Simulation summary

| Formula | Method | Result |
|---|---|---|
| TeO2(110)/CaGeN2(110) interface | r2SCAN+rVV10 with HSE06 band edges | VBO (TeO2 − CaGeN2) -1.58 eV; CBO (TeO2 − CaGeN2) -1.47 eV |
| GeAsSe(001)/AgTaF6(001) interface | r2SCAN+rVV10 with HSE06 band edges | VBO (GeAsSe − AgTaF6) 1.03 eV; CBO (GeAsSe − AgTaF6) -1.90 eV |